{"compound": "pristine TiN (100) facet", "system": "Ga atom (bonded to 3 C, and to N of the surface) of intact adsorbed GaEt3, adsorbate coverage of 0.86 per nm²", "method": "r2SCAN ΔSCF on r2SCAN+rVV10 geometries", "remark": "not checked against measurements", "initial-state part of the Ga 2p3/2 shift (relative to Ga bonded to 3 C in gaseous GaEt3, after adding the adsorbate-free surface's work function) [eV]": -0.58}